Simulation summary

Calculations on electrons in SrWO4 in P4/nbm with r2SCAN+SOC yield a peak thermoelectric power factor per relaxation time at 300 K of 4.8 ×10¹⁰ W/(m K² s), a peak thermoelectric power factor per relaxation time at 600 K of 13 ×10¹⁰ W/(m K² s) and a peak thermoelectric power factor per relaxation time at 900 K of 21 ×10¹⁰ W/(m K² s).
Calculations on electrons in Ag5SbS4 in Cmc21 with r2SCAN+SOC (remark: The undoped crystal's own electrons and holes change the coefficient by 10 μV/K or more up to 10¹⁸ per cm³ at 900 K, and the second set's often at heavier doping and lower temperature too. Those values hang on the gap, and on giving electrons and holes the same relaxation time. r2SCAN usually makes a gap too narrow. HSE06 gives these bands a gap of 1.54 eV) yield a Seebeck coefficient at 900 K and a carrier concentration of 1e+18 cm⁻³ of -517 μV/K, a Seebeck coefficient at 900 K and a carrier concentration of 1e+19 cm⁻³ of -343 μV/K, a Seebeck coefficient at 900 K and a carrier concentration of 1e+20 cm⁻³ of -183 μV/K and a Seebeck coefficient at 900 K and a carrier concentration of 1e+21 cm⁻³ of -79 μV/K.
With r2SCAN+SOC, we obtain for Be2SnGeP4 in I-4 a Seebeck coefficient Sa of the undoped material at 600 K of -67 μV/K, a Seebeck coefficient Sa of the undoped material at 900 K of -19 μV/K, a thermopower S (undoped, c direction, 600 K) of 624 μV/K and a thermopower S (undoped, c direction, 900 K) of 451 μV/K.
Calculations on electron carriers in rhombohedral CuRhS2 in R-3m, rhombohedral with HSE06+SOC yield a Seebeck coefficient at 600 K and a carrier concentration of 1e+18 cm⁻³ of -616 μV/K, a Seebeck coefficient at 600 K and a carrier concentration of 1e+19 cm⁻³ of -419 μV/K, a Seebeck coefficient at 600 K and a carrier concentration of 1e+20 cm⁻³ of -228 μV/K and a Seebeck coefficient at 600 K and a carrier concentration of 1e+21 cm⁻³ of -90 μV/K.